DFT results

Formula & Symmetry & Method & Volume [Å³/atom] \\
\hline
Bi3SbTe6 & Cm & rVV10 & 35.7 \\
orthorhombic SnCaRb$_{2}$Cl$_{5}$Br & Amm2, No. 38 & PET-OMat-S (machine-learned potential) & 34.8 \\